{"formula": "magnesium tin oxide MgSn₅O₆", "sg": "Pmm2, orthorhombic", "xc": "PBE+D3(BJ)", "bulk modulus [GPa]": 37}
{"formula": "TiGeN2O", "sg": "Cc", "xc": "DFT (PBEsol)", "bulk modulus [GPa]": 82}
{"formula": "aluminium sulfide", "sg": "R3̄c, rhombohedral", "xc": "WC", "bulk modulus [GPa]": 101}
{"formula": "Na₃TaSb₂O₉", "sg": "P3̄m1, trigonal", "xc": "SevenNet-l3i5 (machine-learned potential)", "bulk modulus [GPa]": 171}
{"formula": "thorium cobalt silicide ThCo₂Si₂", "sg": "I4/mmm, tetragonal", "xc": "DFT (PBEsol)", "bulk modulus [GPa]": 164}
{"formula": "TiW2CN2", "sg": "P-6m2", "xc": "PET-MAD-S 1.6 (machine-learned potential)", "bulk modulus [GPa]": 274}
{"formula": "gallium aluminum phosphide GaAl₄P₅", "sg": "Imm2, orthorhombic", "xc": "PET-OMAD-S+D3(BJ) (machine-learned potential)", "bulk modulus [GPa]": 87}
{"formula": "zinc bismuth selenide ZnBi₂Se₄", "sg": "R3̄m, rhombohedral", "xc": "PET-OMAD-S+D3(BJ) (machine-learned potential)", "bulk modulus [GPa]": 53}
{"formula": "niobium ruthenium tungsten oxide Nb₂RuWO₈", "sg": "P1̄, triclinic", "xc": "MACE-MPA-0 (machine-learned potential)", "bulk modulus [GPa]": 232}
{"formula": "titanium aluminum silicide Ti₄Al₃Si₅", "sg": "Cm, monoclinic", "xc": "MACE-MPA-0 (machine-learned potential)", "bulk modulus [GPa]": 129}
{"formula": "Ag4AuBi", "sg": "C2", "xc": "PET-OMat-S (machine-learned potential)", "bulk modulus [GPa]": 76}
{"formula": "HfTaTi₂Ge₄Si₄", "sg": "C222, orthorhombic", "xc": "PET-MAD-S 1.6 (machine-learned potential)", "bulk modulus [GPa]": 129}
{"formula": "KRb₃NiHgO₄", "sg": "Amm2, orthorhombic", "xc": "DFT (PBE)", "bulk modulus [GPa]": 24}
{"formula": "hafnium germanate", "sg": "P2₁/m, monoclinic", "xc": "MACE-MPA-0+D3(BJ) (machine-learned potential)", "bulk modulus [GPa]": 91, "measured": "HfGeO4 (I41/a): bulk modulus = 242 GPa"}
{"formula": "HfZrGe₂O₈", "sg": "I4̄, tetragonal", "xc": "DFT (r2SCAN)", "bulk modulus [GPa]": 233}
{"formula": "Hf₄CN₂", "sg": "I4/mmm, tetragonal", "xc": "PET-OMat-S (machine-learned potential)", "bulk modulus [GPa]": 209}
{"formula": "scandium indium nitride Sc₅InN₆", "sg": "P3̄m1, trigonal", "xc": "DFT (PBEsol)", "bulk modulus [GPa]": 208}
{"formula": "In₂AlPAs₂", "sg": "Cm, monoclinic", "xc": "PET-MAD-S 1.6+D3(BJ) (machine-learned potential)", "bulk modulus [GPa]": 65}
{"formula": "TiCo6Si6", "sg": "P6/mmm", "xc": "PET-OMat-S (machine-learned potential)", "bulk modulus [GPa]": 204}
{"formula": "hafnium titanium nitride HfTi₂N₃", "sg": "P3̄m1, trigonal", "xc": "DFT (PBEsol)", "bulk modulus [GPa]": 285}
{"formula": "BaSrZr2O6", "sg": "R3m", "xc": "rigid-ion Morse (force field)", "remark": "doubtful", "bulk modulus [GPa]": 181}
{"formula": "SiGe₇", "sg": "P4̄3m, cubic", "xc": "DFT (r2SCAN)", "bulk modulus [GPa]": 75}
{"formula": "NaLiSe", "sg": "F-43m", "xc": "DFT (PBE)", "bulk modulus [GPa]": 28}
{"formula": "Na₄SeS₅", "sg": "Cm, monoclinic", "xc": "PET-OMat-S+D3(BJ) (machine-learned potential)", "bulk modulus [GPa]": 30}